* rhombohedral AgTi$_{4}$Se$_{8}$ (space group R-3m): r²SCAN second-order elastic constant C$_{11}$ 109 GPa, second-order elastic constant C$_{12}$ 26.4 GPa, second-order elastic constant C$_{13}$ 17.8 GPa, second-order elastic constant C$_{33}$ 40.7 GPa, second-order elastic constant C$_{44}$ 4.2 GPa, second-order elastic constant C$_{14}$ -1.7 GPa
* monoclinic Mg$_{5}$CoO$_{6}$ (space group C2/m): r²SCAN+U second-order elastic constant C$_{46}$ -18.2 GPa